{"compound": "Sr₂CaZr₃O₉", "space_group": "P4/mmm, tetragonal", "method": "G0W0 from r2SCAN", "bandgap calculated with G0W0 [eV]": 5.58}
{"compound": "CaTb₂Se₄", "space_group": "P2/m, monoclinic", "method": "G0W0 from r2SCAN", "remark": "4f levels left out", "bandgap calculated with G0W0 [eV]": 2.55}
{"compound": "TlScTiO₄", "space_group": "P4/nmm, tetragonal", "method": "G0W0 from r2SCAN", "bandgap calculated with G0W0 [eV]": 3.20}
{"compound": "KGaTe₂", "space_group": "I4̄2d, tetragonal", "method": "G0W0 from r2SCAN", "bandgap calculated with G0W0 [eV]": 2.52}
{"compound": "RaBe(PO₄)F", "space_group": "Cc, monoclinic", "method": "G0W0 from r2SCAN", "bandgap calculated with G0W0 [eV]": 9.26}
{"compound": "GaAs", "method": "G0W0 from r2SCAN", "bandgap calculated with G0W0 [eV]": 1.57, "experiment": "band gap = 1.4 eV (cubic, 298 K)"}
{"compound": "BaPb₂Br₆", "space_group": "P3̄1m, trigonal", "method": "G0W0 from r2SCAN", "bandgap calculated with G0W0 [eV]": 5.16}
{"compound": "La₂Ti₃O₉", "space_group": "C2/m, monoclinic", "method": "G0W0 from r2SCAN", "bandgap calculated with G0W0 [eV]": 3.79}
{"compound": "Zn₂SiO₄-II", "system": "atoms: as cut", "method": "G0W0 from r2SCAN", "bandgap calculated with G0W0 [eV]": 5.68, "experiment": "Zn2SiO4 (willemite, R-3): band gap = 5.4 eV"}
{"compound": "Sc2Ti3O9", "space_group": "C2/m", "method": "G0W0 from r2SCAN", "bandgap calculated with G0W0 [eV]": 3.18}
{"compound": "beta-PbO", "space_group": "Pbcm", "method": "G0W0 from r2SCAN", "bandgap calculated with G0W0 [eV]": 3.04, "experiment": "band gap = 2.8 eV (massicot)"}
{"compound": "trigonal ZrMo₂O₈", "space_group": "P3̄1c, trigonal", "method": "G0W0 from r2SCAN", "bandgap calculated with G0W0 [eV]": 5.18}